Simulation summary

## SrAu2ZnGa2 (space group P-3m1)
r2SCAN results
4p-projected electron count per Ga site in the occupied bands: 2.8
occupied Ga 4p band center relative to the Fermi level: -3.11 eV

## MgPd9Al2 (space group P4/mmm)
r2SCAN results
4d-projected electron count per Pd site in the occupied bands: 9.4
occupied Pd 4d band center relative to the Fermi level: -2.74 eV
3p-projected electron count per Al site in the occupied bands: 1.9
occupied Al 3p band center relative to the Fermi level: -3.90 eV

## Rb2MnF6 (space group P63mc)
r2SCAN+U results
4p-projected electron count per Rb site in the occupied bands: 6.0
band center ε_4p − E_VBM of occupied Rb states: -6.54 eV
3d-projected electron count per Mn site in the occupied bands: 4.6
band center ε_3d − E_VBM of occupied Mn states: -3.01 eV
2p-projected electron count per F site in the occupied bands: 5.6
band center ε_2p − E_VBM of occupied F states: -1.51 eV

## Tl2SeI2Br4 (space group I4/m)
r2SCAN+rVV10 results
6s-projected electron count per Tl site in the occupied bands: 2.0
band center ε_6s − E_VBM of occupied Tl states: -3.57 eV
6p-projected electron count per Tl site in the occupied bands: 0.8
4p-projected electron count per Se site in the occupied bands: 3.3
5p-projected electron count per I site in the occupied bands: 5.1
band center ε_5p − E_VBM of occupied I states: -1.31 eV